Within PBE+D3(BJ), a two-dimensional crystal of ordered Cd0.5Mg0.5Cl2 (#12) (1L) is found to have a mean electron effective mass of 0.48 electron masses.

Within DFT (PBE), BiSc3Se2Te4 (Pm) (remark: doubtful) is found to have a mean electron effective mass of 0.98 electron masses.

Within DFT (PBE), YTaO4 (P21) is found to have a mean electron effective mass of 1.42 electron masses.

Within DFT (LDA), Ti2N2O (#36) is found to have a mean electron effective mass of 0.90 electron masses.

Zn4Zr2SiGeN8 (#1) was studied in DFT (r2SCAN), where its mean electron effective mass equals 0.38 electron masses.

Hf2GeSiO8 (I-4) was studied in DFT (PBEsol), where its mean electron effective mass equals 1.23 electron masses.

A two-dimensional crystal of ordered Hf0.5Zr0.5Se2 (#13) (2-layer) was studied in r²SCAN+D3(BJ) (remark: doubtful), where its mean electron effective mass equals 0.39 electron masses.

Li6VPO8 (#6) was studied in r²SCAN+rVV10 (remark: doubtful), where its mean electron effective mass equals 7.73 electron masses.

Ba2SnTiO6 (Fm-3m) was studied in WC, where its mean electron effective mass equals 0.45 electron masses.

Sn2GeSi3N8 (#6) was studied in DFT (PBE), where its mean electron effective mass equals 0.32 electron masses.

MgZnSiO4 (#12) was studied in DFT (PBE), where its mean electron effective mass equals 0.36 electron masses.

ZrPtS2Se2 (#6) was studied in r²SCAN+rVV10 (remark: doubtful), where its mean electron effective mass equals 0.54 electron masses.

BaSrHfTiO6 (#216) was studied in DFT (PBEsol), where its mean electron effective mass equals 0.60 electron masses.

Within DFT (PBEsol), HfGeSi4N8 (#6) is found to have a mean electron effective mass of 0.91 electron masses.

MgPb4SnSe2S4 (#6) was studied in GLLB-SC (remark: doubtful), where its mean electron effective mass equals 0.22 electron masses.

Al5PAs4 (Imm2) was studied in DFT (LDA) (remark: doubtful), where its mean electron effective mass equals 0.32 electron masses.

ZnGeBr6 (#146) was studied in PBE+D3(BJ), where its mean electron effective mass equals 0.55 electron masses.

YScTa2O8 (#3) was studied in DFT (PBEsol) (remark: doubtful), where its mean electron effective mass equals 1.75 electron masses.

Within PBE+U, ZrTi2GeO8 (#6) is found to have a mean electron effective mass of 1.96 electron masses.

Within DFT (LDA), a sheet of InTe (R3m) (1 layer) is found to have a mean electron effective mass of 0.14 electron masses.

Within LDA (VWN), PbGe3STe3 (Pm) is found to have a mean electron effective mass of 0.46 electron masses.

Within DFT (PBEsol), Na2TaNbO6 (#225) (remark: doubtful) is found to have a mean electron effective mass of 0.39 electron masses.

Within PBEsol+D3(BJ), a two-dimensional crystal of MgGeBr6 (#146) (2-layer) (remark: doubtful) is found to have a mean electron effective mass of 0.87 electron masses.

Li3PSe2S2 (#42) was studied in DFT (PBE) (remark: doubtful), where its mean electron effective mass equals 1.10 electron masses.

Within rev-vdW-DF2, HfSiTe4 (Cmc21) (remark: doubtful) is found to have a mean electron effective mass of 0.33 electron masses.

Within AM05, ZrPI (#156) is found to have a mean electron effective mass of 0.67 electron masses.

Within DFT (r2SCAN), Cd4TeSSe2 (#8) is found to have a mean electron effective mass of 0.11 electron masses.

A two-dimensional crystal of Sb2OS2 (#12) (1L) was studied in optB88-vdW, where its mean electron effective mass equals 0.56 electron masses.

Within DFT (PBE), CsAlS2 (#227) is found to have a mean electron effective mass of 0.30 electron masses.

InSc4GaN6 (#65) was studied in DFT (PBEsol) (remark: doubtful), where its mean electron effective mass equals 0.26 electron masses.

Within DFT (PBEsol), ordered GeS0.5Se0.5 (#26) is found to have a mean electron effective mass of 0.24 electron masses.

Within DFT (PBE), Al2SbAs (Pmc21) is found to have a mean electron effective mass of 0.13 electron masses.